Computed values

BaSrCuO3 (100) surface [Pmmn], film thickness 7.4 Å | vdW-DF2 | electron work function: 1.39 eV
VIrO4 (100) surface [Cmmm], film thickness 9.4 Å | RPBE (remark: doubtful: it includes the strain energy of another functional's geometry) | surface formation energy: 0.83 J/m^2
Ir4Pd2ZnCuB4 [P1] | DFT (LDA) (remark: doubtful: it includes the strain energy of another functional's geometry) | ΔH_f: -0.23 eV/atom
delta-HfN | optB86b-vdW | N(E) within ~0.4 eV of E_F: 0.298 states/eV per atom